First-principles data

transition-state theory on r2SCAN+rVV10 run on clean Cu(111) surface, reaction Ru(PhEt)(Et-chd) → Ru(PhEt)* + Et-chd* (Ru(PhEt)(Et-chd) = (1-ethyl-1,4-cyclohexadiene)(ethylbenzene)ruthenium) at a full inhibitor layer of aniline (bound by aniline → C6H6N* + ½ H2; 5.4 per nm²), less one molecule per cell,, cell footprint 1.48 nm², gas pressure set to 10 Pa (remark: not checked against measurements; a surface atom is drawn up, over an unknown barrier; from a constrained structure, not a true saddle; the final products' energy is unknown; the inhibitors move aside, over an unknown barrier; with estimated vibrations) finished: base-10 logarithm of the per-site net rate in s⁻¹ at 150 °C, assuming no competing reactions = -31.9, base-10 logarithm of the per-site net rate in s⁻¹ at 250 °C, assuming no competing reactions = -25.7, base-10 logarithm of the per-site net rate in s⁻¹ at 350 °C, assuming no competing reactions = -21.5
transition-state theory on optB88-vdW//r2SCAN+rVV10 run on NH2-functionalized α-cristobalite SiO2(101) (4.9 groups nm⁻²), methoxo(methyl)bis(methylcyclopentadienyl)hafnium adsorbed, surface cell area 1.63 nm² (remark: not checked against measurements; the slab has a lower form; the surface is metastable, as it has a lower form) finished: molecular desorption activation energy from the local Arrhenius slope at 250 °C = 1.04 eV, log10 k_des (k_des in s⁻¹) for desorption of the intact molecule at 150 °C = 6.2, log10 k_des (k_des in s⁻¹) for desorption of the intact molecule at 250 °C = 8.6, log10 k_des (k_des in s⁻¹) for desorption of the intact molecule at 350 °C = 10.2, log10 k_des (k_des in s⁻¹) for desorption of the intact molecule at 450 °C = 11.3
r2SCAN+rVV10 run on bare TiN(100), Mo(CO)6 adsorbed on a full inhibitor layer of hexanethiol (bound by HexSH → C6H13S* + ½ H2; 5.6 per nm²), less one molecule per cell,, 1.78 nm² cell finished: closest C···H contact, C of the molecule to H of an inhibitor = 2.68 angstrom, precursor Mo height above the top non-hydrogen atom of the undisturbed layer = 2.2 angstrom, net molecular charge in the adsorbed state (Bader partitioning) = -0.02 e
optB88-vdW//r2SCAN+rVV10 run on clean W(110) surface, H2O adsorbed on a full inhibitor layer of butylamine (bound by BuNH2 → C4H10N* + ½ H2; 6.1 per nm²), surface cell area 1.48 nm² (remark: r2SCAN+rVV10 missed its lab check on layers' densities and losses) finished: adsorption energy for molecular (undissociated) adsorption, negative if favorable = -0.13 eV
transition-state theory on r2SCAN+rVV10 run on amorphous HfO2 with 6.7 OH per nm², reaction O-H* + InMe3 → O-InMe2* + CH4 (InMe3 = trimethylindium) at a full inhibitor layer of aniline (bound by aniline + OH* → C6H6N* + H2O; 4.2 per nm²), 1.19 nm² cell, gas at 10 Pa (remark: not checked against measurements; one patch of a glass that a learned potential made; with estimated vibrations) finished: Arrhenius activation energy referenced to the adsorbed state at 250 °C = 1.29 eV, log10 of the frequency factor for reaction of the adsorbed molecule in s⁻¹ at 250 °C = 9.2, base-10 logarithm of the unimolecular rate constant from the adsorbed state in s⁻¹ at 250 °C = -3.2, log10(k_−1/s⁻¹) for the reverse step at 250 °C = -6.6, log10 of the fraction of impinging molecules that react at 250 °C = -14.2
transition-state theory on optB88-vdW//r2SCAN+rVV10 run on bare Mo(110), reaction [C6H13S]* + MoCl5 → Cl* + [C6H13S]MoCl4* at a full inhibitor layer of hexanethiol (bound by HexSH → C6H13S* + ½ H2; 5.9 per nm²), 1.54 nm² cell, gas at 10 Pa (remark: not checked against measurements; each molecule is taken to wait as the bound ion; from a constrained structure, not a true saddle; the top may be a constrained point on the way into the layer; with estimated vibrations) finished: log10(k_−1/s⁻¹) for the reverse step at 400 °C = -2.4
rev-vdW-DF2//r2SCAN+rVV10 run on amorphous Si3N4 slab terminated by F (4.3 per nm²) and NH (4.3 per nm²), reaction N-H* + Ru(PhEt)(Et-chd) → N-Ru(PhEt)(Et-chd·H)* (Ru(PhEt)(Et-chd) = (1-ethyl-1,4-cyclohexadiene)(ethylbenzene)ruthenium), surface cell area 1.16 nm² (remark: not checked against measurements; its edge-sharing tetrahedra may be unusually reactive; one patch of a glass that a learned potential made; the path runs on past a lower product; the slab has a lower form) finished: reaction energy with the products still adsorbed, referenced to the separated reactants = 0.41 eV
transition-state theory on rev-vdW-DF2//r2SCAN+rVV10 (no better than guessing on published processes) run on H-terminated Si(100)-(2×1) (one H per dimer atom) vs. a-SiO2 (4.1 OH/nm²), initial uptake of bis(acetylacetonato)dicarbonylruthenium with no inhibitor, 10 Pa precursor partial pressure (remark: this method missed its lab check on sticking probabilities; first steps on ideal surfaces, not a film's selectivity; one patch of a glass that a learned potential made; the limits are for a further step that takes 1 s or no time; the slab has a lower form; this approach missed its lab check on selectivity; uptake on H-terminated Si may be too low; uptake on SiO2 is rough) finished: decadic logarithm of the rate of uptake on H-terminated Si normalised to that on SiO2 (lower bound, 150 °C) = -11.0, upper limit of the log10 uptake rate ratio, H-terminated Si vs. SiO2, at 150 °C = -5.1
optB88-vdW//r2SCAN+rVV10 run on pristine cubic TaN(100), distorted, reaction [C2H3O2]* + Ta(NMe2)5 → NMe2* + [C2H3O2]Ta(NMe2)4* (Ta(NMe2)5 = pentakis(dimethylamido)tantalum) at a full inhibitor layer of acetic acid (bound by AcOH → C2H3O2* + ½ H2; 5.2 per nm²), surface cell area 1.54 nm² (remark: not checked against measurements; a structure isn't fully relaxed; from a constrained structure, not a true saddle; the ideal slab's distortion is peculiar to this cell) finished: transition-state energy relative to the separated reactants = 3.21 eV
rev-vdW-DF2//r2SCAN+rVV10 run on amorphous MoO3 slab with 4.1 OH per nm², standing in for the native oxide on Mo, on which O-H* + MoO2Br2 → O-MoO2Br* + HBr has taken place, reaction MoO2Br* + H2 → MoHOBr(OH)*, surface cell area 1.46 nm² (remark: not checked against measurements; one patch of a glass that a learned potential made; the precursor's own reaction is doubtful; the reference surface relaxed to a lower form) finished: reaction energy with the products still adsorbed, referenced to the separated reactants = 0.42 eV
transition-state theory on optB88-vdW//r2SCAN+rVV10 run on wurtzite CoO(0001) with 5.7 bridging OH per nm² (a model of cobalt's native oxide), carrying the product of O-H* + Mo(NtBu)2(NMe2)2 → O-Mo(NtBu)2(NMe2)* + HNMe2, reaction Mo(NtBu)2(NMe2)* + H2 → MoH(NtBu)(NHtBu)(NMe2)*, cell footprint 1.40 nm², gas pressure set to 10 Pa (remark: not checked against measurements; the product can fall back, so it assumes a further step that takes 1 s; the reference surface relaxed to a lower form; this method nearly closes the oxide's gap) finished: base-10 logarithm of the per-site net rate in s⁻¹ at 150 °C, assuming no competing reactions = -11.0, base-10 logarithm of the per-site net rate in s⁻¹ at 250 °C, assuming no competing reactions = -10.8, base-10 logarithm of the per-site net rate in s⁻¹ at 350 °C, assuming no competing reactions = -10.8, base-10 logarithm of the per-site net rate in s⁻¹ at 450 °C, assuming no competing reactions = -10.8
transition-state theory on rev-vdW-DF2//r2SCAN+rVV10 run on clean WC(0001) (W-terminated), reaction HfCp(NMe2)3 → C11H22HfN3* + H* (by C-H scission; HfCp(NMe2)3 = (cyclopentadienyl)tris(dimethylamido)hafnium), cell footprint 0.88 nm², gas pressure set to 10 Pa (remark: this method missed its lab check on sticking probabilities; crowded by its periodic images) finished: base-10 logarithm of the per-site net rate in s⁻¹ at 150 °C, assuming no competing reactions = 4.1, base-10 logarithm of the per-site net rate in s⁻¹ at 250 °C, assuming no competing reactions = 4.1, base-10 logarithm of the per-site net rate in s⁻¹ at 350 °C, assuming no competing reactions = 4.0, base-10 logarithm of the per-site net rate in s⁻¹ at 450 °C, assuming no competing reactions = 4.0
RPBE//r2SCAN+rVV10 run on clean Ru(0001) surface, reaction C7H15F3NSi* → CH2* + C6H13F3NSi* at a full inhibitor layer of (dimethylamino)dimethyl(3,3,3-trifluoropropyl)silane (bound by SiMe2(C2H4CF3)(NMe2) → SiC7H15NF3* + ½ H2; 1.9 per nm²), surface cell area 1.57 nm² (remark: r2SCAN+rVV10 missed its lab check on layers' densities and losses) finished: ΔE‡ = 0.44 eV
optB88-vdW//r2SCAN+rVV10 run on bare Co(0001), reaction CoCp(CO)2 → Co(CO)2* + C5H5* (CoCp(CO)2 = dicarbonyl(cyclopentadienyl)cobalt) at a full inhibitor layer of acetylacetone (enol) (bound by Hacac → C5H7O2* + ½ H2; 2.7 per nm²), less one molecule per cell,, 1.47 nm² cell (remark: not checked against measurements; other bonds change too) finished: reaction energy with the products still adsorbed, referenced to the separated reactants = -1.19 eV
transition-state theory on optB88-vdW//r2SCAN+rVV10 run on clean Pt(111) surface, reaction C6H17N2Si* + H2O → SiMe2(NMe2)2 + OH* at a full inhibitor layer of bis(dimethylamino)dimethylsilane (bound by SiMe2(NMe2)2 → SiC6H17N2* + ½ H2; 1.2 per nm²), cell footprint 1.67 nm², gas pressure set to 10 Pa (remark: r2SCAN+rVV10 missed its lab check on layers' densities and losses) finished: Arrhenius activation energy referenced to the adsorbed state at 250 °C = 1.68 eV, base-10 logarithm of the unimolecular rate constant from the adsorbed state in s⁻¹ at 250 °C = -5.1, log10(k_−1/s⁻¹) for the reverse step at 250 °C = 3.8, k_B T² d ln k_des/dT for the gaseous product at 250 °C = 1.29 eV, log10 k in s⁻¹ for the product desorption step at 250 °C = 8.9, log10 of the fraction of impinging molecules that react at 250 °C = -15.2
transition-state theory on r2SCAN+rVV10 run on clean CoSi2(111) surface with Si-Co-Si trilayer termination, reaction MoO2Cl2 → MoO2Cl* + Cl* at a full inhibitor layer of (dimethylamino)trimethylsilane (bound by SiMe3(NMe2) → SiC5H14N* + H*; 2.7 per nm²), cell footprint 1.10 nm², gas pressure set to 10 Pa (remark: not checked against measurements; from a constrained structure, not a true saddle; the inhibitors move aside, over an unknown barrier; the product can fall back, so it assumes a further step that takes 1 s; the top may be a constrained point on the way into the layer; with estimated vibrations) finished: base-10 logarithm of the per-site net rate in s⁻¹ at 250 °C, assuming no competing reactions = -1.6, base-10 logarithm of the per-site net rate in s⁻¹ at 400 °C, assuming no competing reactions = -2.4, base-10 logarithm of the per-site net rate in s⁻¹ at 550 °C, assuming no competing reactions = -4.6